Compound & Space group & System & Theory & Uniaxial stress σ (positive in tension) [GPa] \\
\hline
C$_{10}$H$_{18}$Br$_2$N$_4$S$_2$Sn & P$\bar{1}$, No. 2 & under uniaxial strain of -1.2% in the [010] direction & PET-MAD-S 1.6+D3(BJ) (machine-learned potential) & -0.301 \\